Within PBEsol, Ta2Nb2As3P5 (P1) is found to have a bulk modulus B of 159 GPa.
Mo2AsS2 (P21/m) was studied in PET-OMAD-S (machine-learned potential), where its wavenumber of the lowest-lying optical phonon at the Brillouin zone centre (negative if imaginary) equals 107.7 cm^-1.
Pd at the Cu position (Pd_Cu) (site 2 of 5) in Co3Ni2Cu5 (P3m1) (5% Pd doping) was studied in PBEsol, where its a equals 2.487 Å, its c-axis length equals 20.46 Å, its average distance from the dopant site to its 12 nearest neighbors equals 2.531 Å and its ΔV/V (per-atom volumes) equals 0.975 %.
CaMoO4 (P4/nbm) was studied in PBEsol, where its electron effective mass m* equals 1.63 m_0.
Within HSE06, the (0001) facet of ZrTi2Ni9 (R-3m) (18.7 Å thick layer) is found to have an average DOS within approximately ±0.2 eV of the Fermi level of 0.130 states/eV per atom.
Within HSE12, Re substituting for Hf (12-fold site) in Hf5Te4 (I4/m) (1 in 15) is found to have an average DOS within approximately ±0.4 eV of the Fermi level of 0.408 states/eV per atom.
Within HSE06, Mg2ZnWO6 (R3) is found to have a calculated largest eigenvalue gap in the neighborhood of the Fermi level of 4.653 eV and a calculated HOMO-LUMO energy gap ΔEHL of 4.653 eV.
KGaCr2O8 (C2/m) was studied in DD-r2SCANH, where its calculated largest eigenvalue gap in the neighborhood of the Fermi level equals 5.194 eV and its calculated HOMO-LUMO energy gap ΔEHL equals 5.194 eV.
Within HSE06, the (110) facet of SrMg2CrN4 (Pmn2_1) (8.8 Å thick layer) is found to have a calculated min. direct gap of 2.369 eV.
The neutral Ag vacancy (V_Ag) in Sr3Ag2Ga7 (C2/m) (cell size N_atoms = 36) was studied in PBEsol, where its average DOS within approximately ±0.4 eV of the Fermi level equals 0.400 states/eV per atom.
Within HSE06, the (11-20) surface of AlB2 (P6/mmm) (7.5 Å film) (remark: doubtful: it includes the strain energy of another functional's geometry) is found to have a surface energy of 2.31 J m⁻².
Within HSE06, SrCaZn2Sn2 (P3m1) (remark: doubtful: it includes the strain energy of another functional's geometry) is found to have an enthalpy of formation of -0.54 eV/atom.